Simulation summary

Calculations on Ru3Si (space group P4/mmm) with derived from VASP (r2SCAN) and from the RPA on formation and cohesion (on r2SCAN's orbitals) yield a ΔEf(RPA) − ΔEf(DFT) of 0.04 eV/atom.
Calculations on a (101̄2)-oriented hexagonal dicobalt germanide surface (space group P6₃/mmc, #194) with r2SCAN (remark: perhaps lowered by a distortion) yield a surface formation energy of 1.40 J m⁻².